Zr4Nb4Al3Ga (Amm2) | PET-OMAD-S (machine-learned potential) | V/N: 19 A^3/atom
D022 niobium trialuminide (I4/mmm) | SCAN+rVV10 | V/N: 16 A^3/atom
Fe3Co2Ni (P2/m) | HSE06 (remark: doubtful: the cell isn't fully relaxed) | V/N: 12 A^3/atom
HfInN2 (P4/mmm) | LDA | V/N: 12 A^3/atom